{"compound": "beta-calcium orthosilicate", "method": "r2SCAN+rVV10", "G-modulus [GPa]": 59, "E-modulus [GPa]": 151, "observed": "Ca2SiO4 (phase not stated): Young's modulus = 140 GPa"}
{"compound": "LiAgO", "space_group": "I4/mmm", "system": "(001) facet", "method": "r2SCAN", "surface formation energy [J m⁻²]": 0.54}
{"compound": "Fe2Ni5Ga", "space_group": "Cmmm", "method": "r2SCAN", "highest magnetic moment on any atom [μ_B]": 3.11, "saturation magnetic polarisation J_s [T]": 1.21, "magnitude of the spin polarisation P at the Fermi energy [%]": 52, "energy change from FM to the most stable non-FM ordering [meV per magnetic atom]": 46}
{"compound": "MgCdSi2P4", "space_group": "I-4", "system": "interstitial Br atom (Br(i))", "method": "the study of a defect (r2SCAN, against HSE06's band edges, with one trapped carrier's self-interaction removed)", "energy of formation of the defect with the Fermi energy at the gap centre, in the growth limit that favours it [eV]": 3.80, "midgap interstitial formation energy E_form relative to the elemental phase [eV]": 2.05}
{"compound": "FeRhO4", "space_group": "Cmmm", "system": "(010) facet", "method": "r2SCAN", "surface formation energy [J m⁻²]": 0.70}
{"compound": "Nb2PtTe6", "space_group": "P-31m", "method": "vdW-DF-cx", "average volume per atom [Å3/atom]": 26.7}
{"compound": "Hf3ZrO", "space_group": "R3", "system": "(0001) facet, slab: large", "method": "the study of adsorption in BEEF-vdW (on RPBE's structures)", "BEEF-vdW ensemble standard deviation of the CO adsorption energy [eV]": 0.25}
{"compound": "ReGa26As27", "space_group": "F-43m", "method": "r2SCANh", "ΔH_f [eV/atom]": -0.42}
{"compound": "MgZn2S3", "space_group": "Cmc21", "method": "a fit to the RPA's screening (on r2SCAN's bands)", "range-separation parameter μ [Å⁻¹]": 1.24}
{"compound": "Na2Ag4In3", "space_group": "P-3m1", "system": "(10-13) facet", "method": "r2SCAN", "work function φ [eV]": 3.52}
{"compound": "kagome-staircase manganese(II) orthovanadate", "system": "(130) facet", "method": "HSE06, as a correction to r2SCAN+U+rVV10", "remark": "about 0.4 eV less on a face of like energy", "HSE06-calculated ionization energy (IE) [eV]": 7.24, "electron affinity χ of the lowest-energy surface calculated with HSE06 [eV]": 4.32}
{"compound": "Y2FeAl8", "space_group": "P4/mmm", "method": "r2SCAN", "bulk modulus B_0 [GPa]": 87}